Simulation summary

crystal & space group & method & remark & energy of mixing from Zn7Se6Te and Zn7S6Te in the Imm2 structure [meV/atom] \\
\hline
Zn7SeS5Te & #8 & optB88-vdW & doubtful: it includes the strain energy of another functional's geometry & 2.162 \\